{"compound": "m-hafnium oxide", "system": "V_Hf, net spin 1 μB at charge -1 and 0 μB at charge -2, in a metastable form at charge -1", "method": "HISS", "remark": "one charge is never the lowest (negative U)", "configuration-coordinate difference ΔQ between the q = -1 and q = -2 equilibrium geometries [amu^½ Å]": 3.55, "max. atomic displacement, -1/-2 [angstrom]": 0.13}